Calculated properties

Sc2Mn3Fe (space group Cmcm) by r2SCAN with spin–orbit coupling → BH_max limit 35 kJ/m³, spin-only magnetisation 0.42 T
ZrFe6Ga6 (space group Immm) by r2SCAN with spin–orbit coupling → BH_max limit 159 kJ/m³, spin-only magnetisation 0.90 T